Calculated properties

With LAK on r²SCAN geometries, we obtain for an O atom (bonded to 2 In and 1 Ga; 2.40 Å from the defect) at interstitial H (charge -1; as H on metal; nearest metals Ga at 1.5 Å, In at 3.0 Å, Ga at 3.2 Å, Ga at 3.4 Å and Ga at 3.5 Å) in amorphous InGaZnO4 of low density (4.75 g/cm³) (remark: such values missed their lab check; a learned potential made the glass; usually not the lowest form at this charge) a ¹⁷O C_Q of 3.22 MHz.